Simulation summary

compound & symmetry & case & theory & remark & result \\
\hline
B2 MnPt & Pm$\bar{3}$m & - & WC & not the ground state & net magnetic moment μ 2.20 μB/atom \\
ordered In$_{0.5}$Sc$_{0.5}$N & P$\bar{4}$m2 & - & GGA-PBE & - & bulk elastic modulus 130 GPa \\
Sn$_2$Ag$_3$Ni$_3$ & P$\bar{4}$m2 & biaxial ε$_∥$ = -2%, (110) plane & PET-OMat-S (machine-learned potential) & - & cell volume per atom 15.8 A^3/atom \\
AuCu3-type In$_3$Sc & - & - & GGA-PBE & - & bulk elastic modulus 56 GPa \\
ordered Zr$_{0.5}$Ti$_{0.5}$O$_2$ & Cmmm & biaxial ε$_∥$ = +1%, (001) plane & rigid-ion Morse (force field) & - & cell volume per atom 11.8 A^3/atom \\
ordered Hg$_{0.5}$Mg$_{0.5}$S & P3m1 & +1% [0001] uniaxial strain & GGA-PBE & doubtful & mean high-frequency relative permittivity 6.592; long-wavelength refractive index n$_∞$ averaged over polarisation directions 2.567 \\
In4AlP5 & Imm2 & at 8 GPa & GGA-PBE & - & cell volume per atom 22.7 A^3/atom \\
Ba$_2$AsVO$_6$ & Amm2 & - & HSE & - & theoretical energy gap 0.00 eV \\